First-principles data

1. CaCuBi(010) surface (No. 62), t<sub>film</sub> = 4.6 Å: DFT (r2SCAN) electron affinity 2.84 eV
2. TiVPtSe<sub>6</sub> (No. 8), free-standing 2D crystal, 2 ML: rVV10 electron affinity 5.27 eV
3. UPtSn (P-62m), (10-10) surface, 12.6 Å film: BLYP+SOC electronic density of states near the Fermi level (within about 0.2 eV) 1.811 states/eV per atom, highest spin moment of any atom 2.285 μB, maximum absolute site-resolved orbital moment m<sub>orb</sub> 2.590 μB
4. HgZn2S3 (R3), neutral S vacancy (site 1 of 4), 24-atom cell, from the pure elements: DFT-PBEsol formation energy E<sub>f</sub> 1.79 eV